- B1 GdN: DFT-r2SCAN mass per unit volume 9.24 g cm⁻³, decomposition energy (negative if stable) -497 meV/atom, atomization energy per atom 6.18 eV atom⁻¹, DOS at the Fermi level 0.03 per eV per atom [measured: density = 9.1 g/cm³ (cubic, 298 K)]
- hexagonal MoTe$_{2}$: DFT-r2SCAN electronic contribution to the dielectric constant from r2SCAN 15.30 [measured: electronic permittivity = 8.4 (2H, along c, from reflectance at 1.6 um, at liquid-nitrogen temperature)]
- YC$_{7}$I$_{2}$ (space group C2/m, no. 12): r2SCAN+rVV10 average volume per atom 17.3 Å^3/atom
- BaAlGeH (space group Cc): DFT-HSE06 theoretical band gap 0.92 eV
- NiFeP (space group P2$_{1}$/m, no. 11): DFT-r2SCAN mass per unit volume 7.14 g cm⁻³, decomposition energy (negative if stable) 13 meV/atom, atomization energy per atom 4.66 eV atom⁻¹, DOS at the Fermi level 0.24 per eV per atom
- Mn$_{2}$LiN$_{3}$ (space group Cmc2$_{1}$, no. 36): DFT-r2SCAN magnetization M 0.00 μB/atom
- Au$_{2}$Cs$_{3}$F$_{9}$ (space group C2/m, no. 12): DFT-r2SCAN mass per unit volume 5.59 g cm⁻³, decomposition energy (negative if stable) 33 meV/atom, atomization energy per atom 3.26 eV atom⁻¹
- ZrLa$_{2}$S$_{5}$ (space group Pbam, no. 55): DFT-r2SCAN magnetization M 0.00 μB/atom